1. GeSb₂Se₄ [R3m, #160]: HSEsol computed VBM–CBM gap 0.39 eV
2. CoMnBaAs₂ [I4̄m2, #119], (100) face, 6.0 Å thick: PBE total magnetic moment per atom 0.73 μ_B/atom
3. hexagonal CdSe, (101̄0) face, 3.8 Å thick: PBE mean nearest-neighbour distance 2.610 Å, film thickness (nucleus to nucleus) 1.906 Å, shortest interatomic distance 2.610 Å
4. ordered In₀.₅Al₀.₅P₀.₅Sb₀.₅ [R3m, #160], neutral In vacancy (V(In)), 28-atom simulation cell, with respect to the elemental phases: PET-OMat-S+D3(BJ) (machine-learned potential) defect formation enthalpy ΔHf 3.56 eV
5. NiPtGe₂ [P2₁/c, #14], (010) face, 5.9 Å thick: PBEsol surface formation energy 1.17 J/m2
6. In₆SbAs₄P [Cm, #8]: GFN1-xTB (tight binding) mean atomic volume 28.7 Å3/atom
7. InGaAl4As4Sb2 [Cm]: PBEsol mass density 4.518 g/cm3, mean nearest-neighbour distance 2.504 Å, unit-cell parameter a 7.208 Å, lattice parameter b 12.53 Å, length of lattice vector c 7.208 Å, conventional-cell β 109.4 °
8. TaYSi₂ [Pmc2₁, #26], Hf substituting for Ta (Hf(Ta)), x_Hf = 12.5%: r2SCAN near-Fermi-level density of states (DOS, window half-width ≈ 0.4 eV) 0.310 states/eV per atom
9. SiC₃ [R3m, #160], (112̄0) face, 5.6 Å thick: PBEsol computed VBM–CBM gap 0.45 eV
10. LaGaSc2O6 [R3], neutral Sc vacancy (site 2 of 2), 40-atom cell: PBE mean outward NN displacement Δr around the defect 0.278 Å, largest host-atom relaxation distance 0.394 Å
11. MoTaS₄ [P6̄m2, #187], Re substituting for Mo (Re(Mo)), doped at 1 in 4, biaxially strained by -1.2% in the (0001) plane: PET-OMat-S (machine-learned potential) (remark: doubtful: it includes the strain energy of another functional's geometry) ΔE_sub 1.39 eV
12. ZnNiLaSi [Cmmm, #65], (100) face, 8.3 Å thick: MACE-MPA-0 (machine-learned potential) surface formation energy 1.11 J/m2
13. Bi₂SSeTe [R3m, #160], 2D slab, 3-layer: PBEsol+D3(BJ) (remark: doubtful) EA 4.53 eV
14. Pd₂LaSi₂ [I4/mmm, #139], Al substituting for Si (Al(Si)), 10% Al-doped, under +1.5% (001) epitaxial strain: optB88-vdW near-Fermi-level density of states (DOS, window half-width ≈ 0.4 eV) 0.540 states/eV per atom
15. alpha-quartz GeO2 [P3221], (0001) surface, 7.6 Å film: PBEsol surface formation energy 0.86 J/m2
16. ordered In₀.₂Ga₀.₈P₀.₆As₀.₄ [Cm, #8], (010) face, 7.9 Å thick: HSE06@PBE IP 5.55 eV
17. ordered Hf₀.₇₅Zr₀.₂₅O₂ [Pmm2, #25], neutral Hf vacancy (V(Hf)) (site 2 of 2), 24-site supercell: PBEsol computed HOMO-LUMO gap 0.000 eV
18. ScCrC2 [P63/mmc]: PBEsol unit-cell parameter a 3.221 Å, length of lattice vector c 8.951 Å
19. wurtzite CdTe [P63mc], (11-20) surface, 9.2 Å film: r2SCAN EA 3.62 eV [experiment: CdTe (cubic, F-43m): electron affinity 4.28 eV]
20. ordered Sn₀.₂₅Ge₀.₇₅ [R3m, #160], In substituting for Ge (In(Ge)) (next to 1 Ge and 3 Sn), substitution level 1/21: PBEsol near-Fermi-level density of states (DOS, window half-width ≈ 0.4 eV) 0.158 states/eV per atom
21. WGe [P2₁3, #198], (001) face, 12.5 Å thick: r2SCAN work function 4.42 eV
22. chalcopyrite CdGeAs₂ [I4̄2d, #122], (110) face, 16.8 Å thick: PBE (remark: doubtful: it includes the strain energy of another functional's geometry) surface formation energy 0.46 J/m2
23. ordered Sn₀.₅Ge₁.₅SiN₄ [Pm, #6]: r2SCAN unit-cell parameter a 7.936 Å, lattice parameter b 3.076 Å, length of lattice vector c 8.065 Å, conventional-cell β 119.2 °
24. Sc2S2Se [I-4m2], (100) surface, 7.5 Å film: r2SCAN+D3(BJ) (remark: doubtful: it includes the strain energy of another functional's geometry) surface formation energy 0.60 J/m2